Computed values

When the reaction Ir(cyclo[C(CHCH3)CHCHCHCH])* → Ir* + cyclo[C(CHCH3)CHCHCHCH]* on Ir(111) precovered with 3.9 N per nm² (1.03 nm² cell) is calculated with rev-vdW-DF2 (remark: this method puts whole depositions too far uphill), the energy of reaction with all species adsorbed separately is 0.36 eV.